{"compound": "rhombohedral LaAlO3", "space_group": "R-3c", "system": "La vacancy", "method": "r2SCAN with HSE06 band edges", "zero phonon line (electron capture at charge -2) [eV]": 4.05, "relaxation energy (electron capture at charge -2) [eV]": 1.14, "mean phonon energy (electron capture at charge -2) [meV]": 61, "lower bound on the Huang Rhys factor (electron capture at charge -2)": 18.7, "classical barrier to nonradiative capture (electron capture at charge -2) [eV]": 1.87, "emission peak if radiative (electron capture at charge -2) [eV]": 2.91}
{"compound": "K₃Ag₃As₂", "space_group": "R-3m", "system": "Mn-on-Ag substitution", "method": "r2SCAN+rVV10 with HSE06 band edges", "zero phonon line (hole capture at charge 0) [eV]": 0.89, "relaxation energy (hole capture at charge 0) [eV]": 0.13, "emission peak if radiative (hole capture at charge 0) [eV]": 0.75, "emission width at 300 K (hole capture at charge 0) [eV]": 0.20}